{"compound": "defect chalcopyrite Ga2ZnSe4", "space_group": "I-4, tetragonal", "method": "r2SCANh", "magnetic moment per atom [μB per atom]": 0.0}
{"compound": "TaRbO3", "space_group": "R3m, rhombohedral", "method": "r2SCANh", "magnetic moment per atom [μB per atom]": 0.0}
{"compound": "Ir8V", "space_group": "I4/mmm, tetragonal", "method": "PBE", "magnetic moment per atom [μB per atom]": 0.0}
{"compound": "NbFeAs", "space_group": "Pnma", "method": "PBE", "magnetic moment per atom [μB per atom]": 0.0}
{"compound": "RaPbBr4", "space_group": "R-3m", "method": "vdW-DF-cx", "magnetic moment per atom [μB per atom]": 0.0}
{"compound": "LaScSiO5", "space_group": "C2/c", "method": "PBE", "magnetic moment per atom [μB per atom]": 0.0}
{"compound": "FeRbBr4", "space_group": "I4_1/a, tetragonal", "method": "r2SCAN+rVV10", "magnetic moment per atom [μB per atom]": 0.0}
{"compound": "BiSbCl6", "space_group": "P2_1, monoclinic", "method": "r2SCAN+D4", "magnetic moment per atom [μB per atom]": 0.0}